r2SCAN on HSE06 geometries gives substitutional Fe in Si (silicon) (charge 0, spin 2, about Cs symmetry, nucleus: Si with 4 Si at 2.35 to 2.36 Å, 5.94 Å from the atom with the most spin, mean of 2 alike) (remark: the isotropic part lacks core polarization) an A_iso(²⁹Si) of -4.38 MHz and a ²⁹Si anisotropic hyperfine parameter b (with A∥ = a + 2b) of -0.74 MHz.
PBEsol on HSE06 geometries gives a C interstitial in 4H-silicon carbide in P6₃mc (4H polytype, charge -1, spin 1/2, about Cs symmetry, nucleus: Si with 4 C at 1.78 to 1.90 Å, 1.78 Å from the atom with the most spin, the higher in isotropic coupling's size of 2 such) (remark: the isotropic part lacks core polarization) an A_iso(²⁹Si) of 23.9 MHz and a ²⁹Si anisotropic hyperfine parameter b (with A∥ = a + 2b) of 0.40 MHz.
DD-PBE0 on HSE06 geometries gives a vacancy–B defect pair (V(Si)–B(Si)) in zinc-blende SiGe (an ordered alloy, charge 0, spin 1/2, about Cs symmetry, nucleus: Si with 4 Ge at 2.40 to 2.41 Å, 2.41 Å from the atom with the most spin, mean of 2 alike) (remark: the isotropic part lacks core polarization) an A_iso(²⁹Si) of -10.8 MHz and a ²⁹Si anisotropic hyperfine parameter b (with A∥ = a + 2b) of -4.34 MHz.
DD-PBE0 on HSE06 geometries gives a vacancy of O in Si2N2O in Cmc21 (charge -1, spin 1/2, about C1 symmetry, nucleus: Si with 3 N at 1.79 to 1.84 Å and 1 Si at 2.38 Å, with the most spin) (remark: the isotropic part lacks core polarization) an A_iso(²⁹Si) of 17.1 MHz and a ²⁹Si anisotropic hyperfine parameter b (with A∥ = a + 2b) of -19.4 MHz.
HSE06 gives an O–C defect pair (Oᵢ–C(Si)) in β-silicon nitride (charge -1, spin 1/2, about C1 symmetry, nucleus: Si with 4 N at 1.71 to 1.74 Å, 1.71 Å from the atom with the most spin) (remark: this charge is never the stable one; the isotropic part lacks core polarization) an A_iso(²⁹Si) of 31.7 MHz and a ²⁹Si anisotropic hyperfine parameter b (with A∥ = a + 2b) of -1.28 MHz.
DD-PBE0 on HSE06 geometries predicts that F at an interstitial site in low quartz (silicon dioxide) (charge 0, spin 1/2, about C1 symmetry, nucleus: Si with 1 F at 1.62 Å and 4 O at 1.62 to 2.04 Å, 2.04 Å from the atom with the most spin) (remark: the isotropic part lacks core polarization) has an A_iso(²⁹Si) of 8.50 MHz and a ²⁹Si anisotropic hyperfine parameter b (with A∥ = a + 2b) of -0.55 MHz.